HSE06 on r²SCAN geometries run on amorphous Ga-Zn oxide (Ga:Zn = 1:1), O atom (bonded to 2 Ga and 1 Zn; 1.95 Å from the defect) at interstitial H (charge -1; as a hydroxyl; nearest metals Zn at 2.5 Å, Ga at 2.6 Å, Ga at 2.6 Å, Zn at 2.7 Å and Zn at 2.9 Å) (remark: such values missed their lab check; a learned potential made the glass; metals trap two of the electrons; the sign means little, as η is near 1) finished: quadrupole coupling C_Q of ¹⁷O = 4.77 MHz
r²SCAN run on amorphous In-Zn-O with In:Zn = 1:1, O atom (bonded to 2 In and 2 Zn at 1.96 to 2.28 Å), melt-quench model no. 7, without defects (remark: such values missed their lab check; a learned potential made the glass) finished: quadrupole coupling C_Q of ¹⁷O = 1.62 MHz, field-gradient asymmetry η = 0.61
r²SCAN run on amorphous In-Ga-O with In:Ga = 1:1, O atom (bonded to 4 In at 2.07 to 2.28 Å), melt-quench model no. 7, without defects (remark: such values missed their lab check; a learned potential made the glass) finished: quadrupole coupling C_Q of ¹⁷O = -2.79 MHz, field-gradient asymmetry η = 0.40
LAK on r²SCAN geometries run on amorphous Ga-Zn-O with Ga:Zn = 2:1, O atom (bonded to 3 Ga; 3.45 Å from the defect) at an O vacancy holding one H (charge -1; as H on metal; the missing O was bonded to 2 Ga and 1 Zn; nearest metals Ga at 1.6 Å, Zn at 1.8 Å, Ga at 3.1 Å, Zn at 3.4 Å and Ga at 3.5 Å) (remark: such values missed their lab check; a learned potential made the glass; metals trap two of the electrons) finished: quadrupole coupling C_Q of ¹⁷O = 5.55 MHz
r²SCAN run on amorphous In-Ga-Zn oxide (In:Ga:Zn = 2:3:1), O atom (bonded to 1 Ga and 2 Zn; 3.83 Å from the defect) at an O vacancy (charge +2; the missing O was bonded to 1 In and 2 Ga; nearest metals In at 1.9 Å, Ga at 2.5 Å, Ga at 2.6 Å, Ga at 3.0 Å and Ga at 3.3 Å) (remark: such values missed their lab check; a learned potential made the glass) finished: quadrupole coupling C_Q of ¹⁷O = 4.60 MHz, field-gradient asymmetry η = 0.46
LAK on r²SCAN geometries run on amorphous In-Zn-O with In:Zn = 1:5, O atom (bonded to 4 Zn; 3.16 Å from the defect) at an O vacancy holding one H (charge +1; as H on metal; the missing O was bonded to 4 Zn; nearest metals Zn at 1.9 Å, Zn at 2.0 Å, Zn at 2.1 Å, Zn at 2.1 Å and Zn at 3.5 Å) (remark: such values missed their lab check; a learned potential made the glass) finished: quadrupole coupling C_Q of ¹⁷O = -1.98 MHz
r²SCAN run on low-density non-crystalline InGaZnO₄ (mass density 5.53 g/cm³), O atom (bonded to 2 In, 1 Ga and 1 Zn; 3.95 Å from the defect) at an O vacancy with one H 2.5 Å away (charge -1; as H on metal; the missing O was bonded to 4 In; the metals nearest to the vacant site are In at 1.9 Å, In at 2.0 Å, In at 2.5 Å, In at 2.7 Å and Ga at 3.6 Å) (remark: such values missed their lab check; a learned potential made the glass; metals trap two of the electrons, and in HSE06 such forms are almost never as stable as charge +1; includes a lasting rearrangement of the glass; the sign means little, as η is near 1) finished: quadrupole coupling C_Q of ¹⁷O = 2.47 MHz, field-gradient asymmetry η = 0.94
r²SCAN run on amorphous In-Ga-Zn oxide (In:Ga:Zn = 1:2:1), O atom (bonded to 1 In and 2 Ga at 1.84 to 2.26 Å), defect-free, quenched sample 5 (remark: such values missed their lab check; a learned potential made the glass) finished: quadrupole coupling C_Q of ¹⁷O = 6.03 MHz, field-gradient asymmetry η = 0.72
HSE06 on r²SCAN geometries run on amorphous In-Ga-Zn-O (In:Ga:Zn = 10:1:1), O atom (bonded to 2 In, 1 Ga and 1 Zn at 1.87 to 2.26 Å), melt-quench model no. 7, without defects (remark: such values missed their lab check; a learned potential made the glass) finished: quadrupole coupling C_Q of ¹⁷O = -1.27 MHz
HSE06 on r²SCAN geometries run on amorphous In-Ga-Zn-O (In:Ga:Zn = 1:4:1), O atom (bonded to 2 In, 1 Ga and 1 Zn at 1.94 to 2.16 Å), melt-quench model no. 4, without defects (remark: such values missed their lab check; a learned potential made the glass) finished: quadrupole coupling C_Q of ¹⁷O = 2.14 MHz
r²SCAN run on amorphous Ga-Zn-O with Ga:Zn = 5:1, O atom (bonded to 3 Ga at 1.85 to 1.89 Å) (the highest in coupling of 4 such), melt-quench model no. 8, without defects (remark: such values missed their lab check; a learned potential made the glass) finished: quadrupole coupling C_Q of ¹⁷O = 5.81 MHz, field-gradient asymmetry η = 0.47
HSE06 on r²SCAN geometries run on amorphous In-Ga oxide (In:Ga = 1:5), O atom (bonded to 3 Ga; 2.72 Å from the defect) at an O vacancy holding one H (charge -1; as H on metal; the missing O was bonded to 3 Ga; nearest metals Ga at 1.7 Å, Ga at 1.8 Å, Ga at 2.2 Å, In at 3.2 Å and Ga at 3.4 Å) (remark: such values missed their lab check; a learned potential made the glass; metals trap two of the electrons, and in HSE06 such forms are almost never as stable as charge +1) finished: quadrupole coupling C_Q of ¹⁷O = 6.34 MHz
HSE06 on r²SCAN geometries run on amorphous In-Ga-Zn oxide (In:Ga:Zn = 2:1:3), O atom (bonded to 2 In and 2 Zn; 2.84 Å from the defect) at interstitial H (charge +1; as a hydroxyl; nearest metals In at 2.5 Å, Zn at 2.6 Å, In at 2.6 Å, Zn at 2.7 Å and Zn at 2.8 Å) (remark: such values missed their lab check; a learned potential made the glass) finished: quadrupole coupling C_Q of ¹⁷O = -3.49 MHz
r²SCAN run on amorphous In-Zn-O with In:Zn = 2:1, O atom (bonded to 4 In; 3.81 Å from the defect) at interstitial H (charge +1; as a hydroxyl; nearest metals In at 2.6 Å, In at 2.7 Å, In at 2.8 Å, In at 2.9 Å and In at 3.0 Å) (remark: such values missed their lab check; a learned potential made the glass; the sign means little, as η is near 1) finished: quadrupole coupling C_Q of ¹⁷O = 2.39 MHz, field-gradient asymmetry η = 0.95
r²SCAN run on amorphous In-Ga-Zn-O (In:Ga:Zn = 2:1:2), O atom (bonded to 2 In and 2 Zn; to 2 In and 1 Zn without the defect; 3.90 Å from the defect) at interstitial H (charge -1; as a hydroxyl; nearest metals In at 2.6 Å, In at 2.7 Å, Ga at 2.7 Å, In at 2.8 Å and In at 3.0 Å) (remark: such values missed their lab check; a learned potential made the glass; it may ionize in a larger cell; metals trap two of the electrons, and in HSE06 such forms are almost never as stable as charge +1; includes a lasting rearrangement of the glass) finished: quadrupole coupling C_Q of ¹⁷O = 3.47 MHz, field-gradient asymmetry η = 0.44
r²SCAN run on amorphous In-Ga-Zn-O (In:Ga:Zn = 5:1:6), O atom (bonded to 1 In and 3 Zn at 1.93 to 2.15 Å), melt-quench model no. 6, without defects (remark: such values missed their lab check; a learned potential made the glass) finished: quadrupole coupling C_Q of ¹⁷O = -1.72 MHz, field-gradient asymmetry η = 0.85
HSE06 on r²SCAN geometries run on In₂O₃ in the amorphous phase, O atom (bonded to 3 In; 3.16 Å from the defect) at interstitial H (charge -1; as H on metal; nearest metals In at 1.9 Å, In at 2.8 Å, In at 2.8 Å, In at 3.1 Å and In at 3.5 Å) (remark: such values missed their lab check; a learned potential made the glass; usually not the lowest form at this charge) finished: quadrupole coupling C_Q of ¹⁷O = 5.73 MHz
LAK on r²SCAN geometries run on amorphous Ga-Zn-O with Ga:Zn = 1:5, O atom (bonded to 1 Ga and 2 Zn; 2.86 Å from the defect) at interstitial H (charge -1; as H on metal; nearest metals Zn at 1.7 Å, Zn at 1.7 Å, Ga at 2.9 Å, Zn at 3.2 Å and Zn at 3.2 Å) (remark: such values missed their lab check; a learned potential made the glass; usually not the lowest form at this charge) finished: quadrupole coupling C_Q of ¹⁷O = 4.33 MHz
LAK on r²SCAN geometries run on amorphous In-Ga-Zn-O (In:Ga:Zn = 1:1:2), O atom (neighbours Ga at 1.85 Å (which has 4 O), Zn at 1.92 Å (5 O), In at 2.04 Å (5 O); 3.28 Å from the defect) at an O vacancy (charge 0; the missing O was bonded to 1 In, 1 Ga and 2 Zn; nearest metals Ga at 1.6 Å, In at 1.6 Å, Zn at 2.7 Å, Zn at 2.9 Å and Ga at 3.1 Å) (remark: such values missed their lab check; a learned potential made the glass) finished: quadrupole coupling C_Q of ¹⁷O = 5.07 MHz, field-gradient asymmetry η = 0.22
r²SCAN run on amorphous In-Ga-Zn-O (In:Ga:Zn = 3:2:1), O atom (bonded to 4 In at 2.09 to 2.30 Å), melt-quench model no. 8, without defects (remark: such values missed their lab check; a learned potential made the glass) finished: quadrupole coupling C_Q of ¹⁷O = 2.83 MHz, field-gradient asymmetry η = 0.51
HSE06 on r²SCAN geometries run on amorphous In-Ga-O with In:Ga = 3:1, O atom (bonded to 3 In and 1 Ga; 3.62 Å from the defect) at interstitial H (charge -1; as a hydroxyl; nearest metals In at 2.5 Å, In at 2.5 Å, In at 2.6 Å, In at 2.8 Å and In at 3.2 Å) (remark: such values missed their lab check; a learned potential made the glass; metals trap two of the electrons, and in HSE06 such forms are almost never as stable as charge +1; includes a lasting rearrangement of the glass; the sign means little, as η is near 1) finished: quadrupole coupling C_Q of ¹⁷O = 2.39 MHz
LAK on r²SCAN geometries run on amorphous In-Ga-Zn-O (In:Ga:Zn = 3:1:1), O atom (neighbours In at 2.09 Å (which has 4 O), In at 2.10 Å (5 O), Ga at 2.10 Å (5 O), In at 2.15 Å (6 O); 2.67 Å from the defect) at an O vacancy with one H 2.2 Å away (charge -1; as H on metal; the missing O was bonded to 4 In; the metals nearest to the vacant site are In at 1.8 Å, In at 2.0 Å, In at 2.4 Å, In at 2.6 Å and In at 3.7 Å) (remark: such values missed their lab check; a learned potential made the glass; it may ionize in a larger cell; metals trap two of the electrons, and in HSE06 such forms are almost never as stable as charge +1) finished: quadrupole coupling C_Q of ¹⁷O = -1.54 MHz, field-gradient asymmetry η = 0.54
HSE06 on r²SCAN geometries run on amorphous In-Zn oxide (In:Zn = 1:3), O atom (bonded to 1 In and 3 Zn at 1.96 to 2.10 Å), defect-free, quenched sample 5 (remark: such values missed their lab check; a learned potential made the glass) finished: quadrupole coupling C_Q of ¹⁷O = 3.29 MHz
HSE06 on r²SCAN geometries run on amorphous Ga-Zn oxide (Ga:Zn = 1:2), O atom (bonded to 2 Ga and 1 Zn; 2.68 Å from the defect) at an O vacancy holding one H (charge -1; as H on metal; the missing O was bonded to 1 Ga and 3 Zn; nearest metals Ga at 1.7 Å, Zn at 1.9 Å, Zn at 2.1 Å, Zn at 2.3 Å and Ga at 3.5 Å) (remark: such values missed their lab check; a learned potential made the glass; metals trap two of the electrons, and in HSE06 such forms are almost never as stable as charge +1) finished: quadrupole coupling C_Q of ¹⁷O = 5.50 MHz